hexagonal TaMoC2 (P-6m2), superlattice with 2/2 periodicity | RPA@r2SCAN | E_f -0.22 eV per atom
α-Ta2C (P-3m1) | GGA-PBEsol | E_f -0.67 eV per atom; vs observed: formation enthalpy -51 kcal/mol (298 K)
IrSn2 (Fm-3m) | PET-OMAD-S (machine-learned potential) | E_f -0.31 eV per atom
cubic ordered Pd3Al0.5In0.5 (Fm-3m), superlattice with 1/1 periodicity | r2SCAN+rVV10 (remark: doubtful: it includes the strain energy of another functional's geometry) | E_f -0.52 eV per atom
1T-LiTiS2 (P-3m1) | DFT-LDA (remark: doubtful: it includes the strain energy of another functional's geometry) | E_f -1.61 eV per atom
orthorhombic CdHgZn4Se2Te4 (C222), superlattice with 2/2 periodicity | r2SCAN+SOC (remark: doubtful: it includes the strain energy of another functional's geometry) | E_f -0.41 eV per atom
WC-type TaC | MS-PBEl (remark: doubtful: it includes the strain energy of another functional's geometry) | E_f -0.15 eV per atom; vs observed: TaC (rock-salt, Fm-3m): formation enthalpy -144.8 kJ/mol (298 K)
hexagonal YAgSi (P63/mmc) | PET-MAD-S 1.6 (machine-learned potential) | E_f -0.61 eV per atom
D019 WIr3 | HSE06 hybrid DFT (remark: doubtful: it includes the strain energy of another functional's geometry) | E_f -0.41 eV per atom
Fe4CoIr7 (Cmmm) | BEEF-vdW (remark: not the ground state; doubtful: it includes the strain energy of another functional's geometry) | E_f 0.04 eV per atom
trigonal VCrN (P-31m), superlattice with 2/2 periodicity | HSE06 hybrid DFT | E_f -0.33 eV per atom
tetragonal CoGe2 (I4/mcm) | GGA-PBEsol | E_f -0.22 eV per atom
Sc4Ag2MgCu (C2/m), 2 + 2 superlattice | r2SCAN meta-GGA | E_f -0.20 eV per atom
orthorhombic Hf2TiN (Cmmm) | RPA@r2SCAN | E_f -0.81 eV per atom
monoclinic PdAuSn8 (P2/c), superlattice with 2/2 periodicity | vdW-DF-cx (remark: doubtful: it includes the strain energy of another functional's geometry) | E_f -0.17 eV per atom
monoclinic AgCuAuI2Br2 (C2), superlattice with 1/1 periodicity | GGA-PBEsol | E_f -0.28 eV per atom
trigonal ordered Ga0.5Al0.5P0.75Sb0.25 (P3m1) | MACE-MPA-0 (machine-learned potential) | E_f -0.40 eV per atom
orthorhombic ordered NbSe0.5S0.5 (Pmm2), superlattice with 2/2 periodicity | GGA-PBEsol | E_f -0.87 eV per atom
hexagonal Cu3Ir (P63/mmc) | PET-OMAD-S (machine-learned potential) | E_f 0.14 eV per atom
hexagonal Ba2Co3Rh3Pb4 (P6/mmm), superlattice with 2/2 periodicity | PET-OMat-S (machine-learned potential) | E_f 0.07 eV per atom
trigonal Ag4Au2InSn (P3m1), superlattice with 2/2 periodicity | PET-OMAD-S (machine-learned potential) | E_f 0.04 eV per atom
InB2 (P6/mmm) | PET-OMAD-S (machine-learned potential) (remark: doubtful: it relaxed to a cell whose proportions differ from the given one's by over 8%) | E_f 0.54 eV per atom
cubic Be4CoAl (F-43m) | HSE06 hybrid DFT | E_f -0.26 eV per atom
tetragonal Sr4CaCdN2Bi2 (P4/mmm), superlattice with 2/2 periodicity | GGA-PBEsol | E_f -0.81 eV per atom